orthorhombic Tb₂B₂C₃ (Cmmm), (100) slab, 5.0-Å-thick slab | PBEsol | electronic DOS in a window of about ±0.2 eV centered on the Fermi energy: 2.192 states/eV per atom | spin polarization around the Fermi energy: -80.04 % | largest local magnetic moment (spin contribution): 5.895 Bohr magnetons
tetragonal V₂Pt₉Zn (P4/mmm), neutral vacant platinum site (site 1 of 4), 48 atoms per supercell | PBEsol | electronic DOS in a window of about ±0.4 eV centered on the Fermi energy: 0.857 states/eV per atom | spin polarization around the Fermi energy: 38.31 % | net spin magnetic moment per cell: 4.862 Bohr magnetons | largest local magnetic moment (spin contribution): 0.809 Bohr magnetons